DFT results

Crystal  Space group  Functional  Elastic constant C11 [GPa]  Elastic constant C12 [GPa]  Elastic constant C13 [GPa]  Elastic constant C22 [GPa]  Elastic constant C23 [GPa]  Elastic constant C33 [GPa]
triclinic LaAgS2O8  P-1, #2  DFT-r2SCAN  165  53.7  52.8  108  48.3  118